amorphous HfO2 with 6.7 OH per nm², reaction [I]* + Hf(NMe2)4 → NMe2* + [I]Hf(NMe2)3 (Hf(NMe2)4 = tetrakis(dimethylamido)hafnium) at a full inhibitor layer of iodoethane (bound by EtI → C2H5* + I*; 1.7 per nm²), less one molecule per cell,, 1.19 nm² cell, gas at 10 Pa | transition-state theory on r2SCAN+rVV10 (remark: not checked against measurements; from a constrained structure, not a true saddle; one patch of a glass that a learned potential made; the constraint may raise the top; with estimated vibrations) | log10(A / s⁻¹) for the reaction from the adsorbed state at 250 °C: 13.1 | decadic logarithm of the rate coefficient in s⁻¹ for reaction out of the adsorbed state at 250 °C: 0.6
neodymium-doped wurtzite GaN (16.7% of cation sites), zero stress, single Ga40Nd8N48 SQS, monodomain state | GGA-PBEsol (remark: not checked against measurements) | elastic tensor component C11: 259 GPa | elastic tensor component C12: 121 GPa | elastic tensor component C13: 104 GPa | elastic tensor component C33: 272 GPa | elastic tensor component C44: 66 GPa
Zr-substituted HfO2 (monoclinic, P21/c) with a Zr cation fraction of 25%, cell and ions relaxed to zero stress, single Hf24Zr8O64 SQS cell | HSE | calculated VBM–CBM gap (counting any defect levels): 5.54 eV
amorphous phase of In-Ga-Zn-O with 5:1:6 cation stoichiometry, O atom (bonded to 2 In and 2 Zn at 1.98 to 2.27 Å), sample 3, generated by quenching, no defect introduced | r2SCAN with semicore states (remark: such values missed their lab check; a learned potential made the glass; the sign means little, as η is near 1) | ¹⁷O quadrupolar coupling constant C_Q: 2.66 MHz
underdense amorphous InGaZnO4 of density 5.24 g/cm³, O atom (bonded to 3 Zn; 2.98 Å from the defect) at an O vacancy (charge 0; the missing O was bonded to 1 In, 1 Ga and 1 Zn; nearest metals Ga at 1.5 Å, Zn at 1.7 Å, In at 2.3 Å, Zn at 3.0 Å and Zn at 3.2 Å) | r²SCAN (remark: not checked against measurements; a learned potential made the glass; the structure isn't a minimum in HSE06; with the core hole its sign may differ) | initial-state contribution to the O 1s binding energy shift from the average over O atoms in the defect-free film: -0.44 eV | initial-state ΔBE(O 1s) vs. the same atom without the defect: -0.02 eV
amorphous Ga-Zn-O with Ga:Zn = 1:1, Ga atom (neighbours O at 1.84, 1.85, 1.86 and 1.95 Å; nearest metal Zn at 2.76 Å; 4.65 Å from the defect) at an O vacancy (charge +1; the missing O was bonded to 1 Ga and 2 Zn; nearest metals Zn at 1.6 Å, Zn at 2.0 Å, Ga at 2.8 Å, Ga at 3.2 Å and Ga at 3.4 Å) | r²SCAN (remark: not checked against measurements; a learned potential made the glass; this method's Ga and In couplings were 30 to 70% too small in two measured radicals; the isotropic part lacks core polarization; this form is never the stable one in HSE06) | A_iso(⁶⁹Ga): 51.7 MHz | principal value of A(⁶⁹Ga) with the smallest magnitude: 50.4 MHz | intermediate-magnitude principal value of the ⁶⁹Ga hyperfine tensor: 50.7 MHz | principal ⁶⁹Ga hyperfine coupling constant of largest magnitude: 54.0 MHz
tetragonal Pd5InSe (space group P4/mmm, tetragonal), structure optimized with r2SCAN | r2SCAN + SOC + Boltzmann transport with a constant relaxation time (remark: the same calculation in r2SCAN missed its lab check on Hall coefficients for a constant mean free path) | ordinary low-field Hall coefficient R_H for B ∥ a at 295 K (negative for electrons): -0.478 ×10⁻¹⁰ m³/C | R_H (ordinary, B → 0, B ∥ c, T = 295 K, negative if electron-like): -2.27 ×10⁻¹⁰ m³/C | directional mean of the ordinary Hall coefficient for ω_cτ ≪ 1 at 295 K (R_H < 0 for electrons): -1.08 ×10⁻¹⁰ m³/C
α-Al2O3, Sb_Al center | r2SCAN with HSE06 band edges (remark: such peaks were too low in GaN) | PL band maximum ħω_max for radiative capture of a VBM hole in charge state 0: 2.85 eV
rhombohedral LaAlO3, Vac_O-Vac_La associate, charge -1, atom: Al with 5 O at 1.78 to 1.88 Å, 2.1 Å from the defect | HSE06 ΔSCF on r2SCAN geometries (remark: such values missed their lab check, which had only other elements) | Al 2p BE shift vs. pristine crystal: 0.04 eV
gaseous IrFCl3, name: trichlorofluoroiridium | B2GP-PLYP-D3(BJ)//ωB97X-D3(BJ) | relative electronic energy of the doublet state (quartet = 0): 0.49 eV
Ru(tmm) adsorbed on Ru(0001), tmm: trimethylenemethane | RPBE//rev-vdW-DF2 (remark: the same calculation in rev-vdW-DF2 missed its lab check) | E_form (ref. Ru(s), CH4(g), H2(g)): 5.45 eV
gaseous Co(hmds)(tmeda)(C4H14NSi2) (C4H14NSi2 has SMILES C[SiH](C)[N-][SiH](C)C), from the crystal with space group P21, 2 formula units per primitive cell | r2SCAN on an unrelaxed geometry taken from a crystal | energy of the S = 1/2 state relative to the S = 3/2 state: 75 kJ/mol | energy of the S = 5/2 state relative to the S = 3/2 state: 353 kJ/mol